Simulation summary

Compound, Space group, System, Functional, E_vac − EF [eV]
CuGdAs2 (001) surface, "P4/nmm, no. 129", "terminated by 2 As, with Gd beneath", DFT (r2SCAN), 5.37